Al3InN3P (Pm, monoclinic), -2.25% biaxial strain parallel to (001)
functional: hybrid DFT (HSE06)
calculated electronic band gap: 0.6 eV

SrCaRh2Sn2 (Imma)
functional: HISS
calculated electronic band gap: 0.0 eV

Na2RbCsS2 (P4mm, tetragonal)
functional: DFT (LDA)
hole effective mass mh* harmonically averaged over directions: 1.169 m_e

Mg2GeO4 (I-42m, tetragonal)
functional: rigid-ion Morse (force field)
remark: doubtful: it relaxed to a cell whose proportions differ from the given one's by over 8%
compression modulus: 85 GPa
lab value: Mg2GeO4 (phase not stated): bulk modulus = 179 GPa

Zn2Mg3Se5 (R-3m, rhombohedral)
functional: r2SCANh
volume per atom: 20 Å³ per atom

In3Pd3Pt3Sc2Zr (Imm2, orthorhombic), +1% biaxial strain parallel to (100)
functional: DFT (r2SCAN)
volume per atom: 18 Å³ per atom

Pd3In (Pmm2)
functional: DFT (PBEsol)
compression modulus: 167 GPa

CsGeF3 (P21/m)
functional: DFT (PBEsol)
modulus of rigidity (Hill average): 6.44 GPa
isotropic Young's modulus in the Voigt–Reuss–Hill (VRH) scheme: 16.71 GPa
highest Γ-point phonon frequency of the simulation cell: 539.8 cm^-1
Voigt-Reuss-Hill Poisson ratio ν_VRH: 0.297
polycrystalline longitudinal elastic wave velocity vl: 2.393 km s⁻¹
transverse elastic wave velocity in the polycrystal: 1.286 km s⁻¹